Crystal	Symmetry	Method	Result
SrZnSi	P6_3/mmc	r2SCAN	net transport spin polarization along the majority-spin direction 0.0 %
Pt3InH	Pm-3m	r2SCAN	net transport spin polarization along the majority-spin direction 0.0 %
Zr2TiSb	I-4	r2SCAN	net transport spin polarization along the majority-spin direction 0.0 %; minimum plasma frequency over all directions 1.21 eV; ω_p (maximum over directions) 1.33 eV; resistivity–MFP product 49.2 10⁻¹⁶ Ω m²; ρ_0λ along the optimal transport axis 44.5 10⁻¹⁶ Ω m²; ρλ along the worst axis 52.0 10⁻¹⁶ Ω m²
La2SbBr2	P-3m1	r2SCAN+rVV10	net transport spin polarization along the majority-spin direction 0.0 %; root mean square Fermi velocity 5.19 10⁵ m/s; minimum plasma frequency over all directions 0.71 eV; resistivity–MFP product 33.7 10⁻¹⁶ Ω m²; ρ_0λ along the optimal transport axis 23.0 10⁻¹⁶ Ω m²; ρλ along the worst axis 507.4 10⁻¹⁶ Ω m²
TiVOs2	Fm-3m	PBE	net transport spin polarization along the majority-spin direction 0.0 %
La2Zn2I	R-3m	r2SCAN	net transport spin polarization along the majority-spin direction 0.0 %; minimum plasma frequency over all directions 0.46 eV; ω_p (maximum over directions) 1.07 eV; resistivity–MFP product 126.3 10⁻¹⁶ Ω m²; ρ_0λ along the optimal transport axis 95.2 10⁻¹⁶ Ω m²; ρλ along the worst axis 364.5 10⁻¹⁶ Ω m²
Sr4GaGe3	Pmm2	r2SCAN	net transport spin polarization along the majority-spin direction 0.0 %
hexagonal dinickel phosphide	-	r2SCAN	net transport spin polarization along the majority-spin direction 0.0 %; minimum plasma frequency over all directions 3.53 eV; ω_p (maximum over directions) 3.88 eV; resistivity–MFP product 12.3 10⁻¹⁶ Ω m²; ρ_0λ along the optimal transport axis 11.8 10⁻¹⁶ Ω m²; ρλ along the worst axis 13.4 10⁻¹⁶ Ω m²
1T-tantalum diselenide	-	r2SCAN	net transport spin polarization along the majority-spin direction 0.0 %; minimum plasma frequency over all directions 2.69 eV; ω_p (maximum over directions) 5.24 eV; resistivity–MFP product 14.6 10⁻¹⁶ Ω m²; ρ_0λ along the optimal transport axis 11.4 10⁻¹⁶ Ω m²; ρλ along the worst axis 33.2 10⁻¹⁶ Ω m²
InTa2S4	Pmm2	r2SCAN+rVV10	net transport spin polarization along the majority-spin direction 0.0 %; root mean square Fermi velocity 3.36 10⁵ m/s; minimum plasma frequency over all directions 0.86 eV; resistivity–MFP product 36.5 10⁻¹⁶ Ω m²; ρ_0λ along the optimal transport axis 19.9 10⁻¹⁶ Ω m²; ρλ along the worst axis 163.0 10⁻¹⁶ Ω m²
LiW3O9	P4/mmm	r2SCAN	net transport spin polarization along the majority-spin direction 0.0 %; minimum plasma frequency over all directions 3.73 eV; ω_p (maximum over directions) 3.87 eV; resistivity–MFP product 25.2 10⁻¹⁶ Ω m²; ρ_0λ along the optimal transport axis 24.3 10⁻¹⁶ Ω m²; ρλ along the worst axis 27.2 10⁻¹⁶ Ω m²
NdB4	P4/mbm	r2SCAN+rVV10	net transport spin polarization along the majority-spin direction 0.0 %; root mean square Fermi velocity 6.28 10⁵ m/s; minimum plasma frequency over all directions 2.67 eV; resistivity–MFP product 36.6 10⁻¹⁶ Ω m²; ρ_0λ along the optimal transport axis 25.5 10⁻¹⁶ Ω m²; ρλ along the worst axis 46.9 10⁻¹⁶ Ω m²